Calculated properties

When NaZrNTe (P4/nmm, tetragonal) is calculated with HSEsol, the total magnetic moment per atom is 0.00 μB/atom.
When Dy₆Ni₁₇Si₆ (Fm3̄m, cubic) is calculated with DFT (r2SCAN) (remark: 4f moments left out), the total magnetic moment per atom is 0.07 μB/atom.
When SrPb₂Bi (Cmcm, orthorhombic) is calculated with r2SCAN+rVV10, the total magnetic moment per atom is 0.00 μB/atom.
When CsBa₃La₄Au₁₂Zn₄ (P6/mmm, hexagonal) is calculated with DFT (r2SCAN), the total magnetic moment per atom is 0.00 μB/atom.
When La₂AsF₂ (P3̄m1, trigonal) is calculated with DFT (r2SCAN), the total magnetic moment per atom is 0.00 μB/atom.
We ran DFT (r2SCAN) on YHf₃N₅ (Cm, monoclinic) and found that its total magnetic moment per atom is 0.00 μB/atom.
We ran DFT (r2SCAN) on Y₄SiTe₃ (P2/c, monoclinic) and found that its total magnetic moment per atom is 0.00 μB/atom.
We ran DFT (r2SCAN) on RbB₄CN₃ (Cmcm, orthorhombic) and found that its total magnetic moment per atom is 0.00 μB/atom.
We ran r2SCAN+rVV10 on La₇BiO₁₂ (P3m1, trigonal) and found that its total magnetic moment per atom is 0.00 μB/atom.
We ran DFT (r2SCAN) on Cs₂NaGdH₆ (Fm3̄m, cubic) (remark: the magnetic order is undecided) and found that its total magnetic moment per atom is 0.00 μB/atom.
When KDySe2 (R-3m) is calculated with r2SCAN+rVV10 (remark: 4f moments left out), the total magnetic moment per atom is 0.00 μB/atom.
We ran DFT (r2SCAN) on Mn₂C (I4₁/amd, tetragonal) and found that its total magnetic moment per atom is 0.00 μB/atom.
We ran DFT (r2SCAN) on Sr₃Ge₄Se (I4/mcm, tetragonal) and found that its total magnetic moment per atom is 0.00 μB/atom.
We ran DFT (r2SCAN) on Ba3Ca4Ge13 (P21/m) and found that its total magnetic moment per atom is 0.00 μB/atom.
When ZnAl₂GeAs₄ (I4̄2m, tetragonal) is calculated with r2SCAN+rVV10, the total magnetic moment per atom is 0.00 μB/atom.
When CuSi17As3 (Pm) is calculated with DFT (r2SCAN), the total magnetic moment per atom is 0.00 μB/atom.
We ran HSEsol on Ag16Cd8RuSi7Se24S8 (Cm) and found that its total magnetic moment per atom is 0.00 μB/atom.
When Pt₃PbSn₅ (Imm2, orthorhombic) is calculated with DFT-PBEsol, the total magnetic moment per atom is 0.00 μB/atom.
When KSc20As16Te8 (P-3m1) is calculated with DFT (r2SCAN), the total magnetic moment per atom is 0.00 μB/atom.
When RbKCaSnO₄ (I4̄, tetragonal) is calculated with hybrid DFT (HSE06), the total magnetic moment per atom is 0.00 μB/atom.
We ran r2SCAN+rVV10 on Rb3Al2AsSe3 (Pnma) and found that its total magnetic moment per atom is 0.00 μB/atom.
When Cu₂CdGeO₄ (I4̄2m, tetragonal) is calculated with DFT-PBEsol, the total magnetic moment per atom is 0.00 μB/atom.
When Rh2TiSn (I4/mmm) is calculated with DFT (r2SCAN), the total magnetic moment per atom is 0.00 μB/atom.
We ran hybrid DFT (HSE06) on HfMo₃O₈ (P3m1, trigonal) and found that its total magnetic moment per atom is 0.00 μB/atom.
We ran DFT (r2SCAN) on Ba₆AsH₆I₃ (R3̄m, rhombohedral) and found that its total magnetic moment per atom is 0.00 μB/atom.
We ran r2SCAN+rVV10 on pyrochlore Y₂Pt₂O₇ and found that its total magnetic moment per atom is 0.00 μB/atom.
We ran DFT (r2SCAN) on Ti5As4 (P63/mcm) and found that its total magnetic moment per atom is 0.00 μB/atom.
We ran r2SCAN+rVV10 on TiTa₃S₆ (Pmma, orthorhombic) (remark: the magnetic order is undecided) and found that its total magnetic moment per atom is 0.00 μB/atom.
When As₂Te₃ (C2, monoclinic) is calculated with r2SCAN+rVV10, the total magnetic moment per atom is 0.00 μB/atom.
When Gd₅Si₃ (P6₃/mcm, hexagonal) is calculated with DFT (r2SCAN), the total magnetic moment per atom is 4.75 μB/atom.
When Ti₂TaPbC₂Sb (P2₁/m, monoclinic) is calculated with DFT (r2SCAN), the total magnetic moment per atom is 0.00 μB/atom.
When AlMo₃Si₂ON₈H₃ (Cm, monoclinic) is calculated with r2SCAN+rVV10, the total magnetic moment per atom is 0.00 μB/atom.